Calculated properties

formula & space group & case & method & electronic density of states near the Fermi level (within about 0.4 eV) [states/eV per atom] \\
\hline
CoRhP & #129 & neutral antisite P on the Co sublattice (P_Co), 24 atoms per supercell & r2SCAN & 0.486 \\